dried amorphous SiO2 surface exposing strained Si sites (free OH density 1.4 nm⁻²), inhibitor layer of (dimethylamino)trimethylsilane (bound by SiMe3(NMe2) → SiC3H9* + C2H6N*, opening a bond of the surface), 1.45 nm² cell; rev-vdW-DF2//r2SCAN+rVV10 (remark: r2SCAN+rVV10 missed its lab check on layers' densities and losses; one more molecule would fit; one patch of a glass that a learned potential made; the slab has a lower form); coverage at saturation, defined by site exhaustion or by further molecules gaining over 1.0 eV less than the first: 0.7 molecules per nm²
a-Al2O3 with a surface OH coverage of 7.2 per nm², inhibitor layer of (dimethylamino)dimethyl(3,3,3-trifluoropropyl)silane (bound by SiMe2(C2H4CF3)(NMe2) + H* → SiC5H10F3* + C2H7N), 1.11 nm² cell; rev-vdW-DF2//r2SCAN+rVV10 (remark: r2SCAN+rVV10 missed its lab check on layers' densities and losses; one patch of a glass that a learned potential made; the slab has a lower form); coverage at saturation, defined by site exhaustion or by further molecules gaining over 0.5 eV less than the first: 2.7 molecules per nm²